Calculations on the (11-20) facet of YAgOSe (R-3m) (7.9 Å thick) with r2SCAN+rVV10 yield a calculated band gap of 1.44 eV.
With optB88-vdW, we obtain for a neutral Zn-on-La antisite defect (Zn<sub>La</sub>) (site 1 of 2) in La<sub>3</sub>ZnO<sub>6</sub> (Cmc2<sub>1</sub>) (40-atom simulation cell) a density of states within about 0.4 eV of the Fermi level of 0.948 states/eV per atom.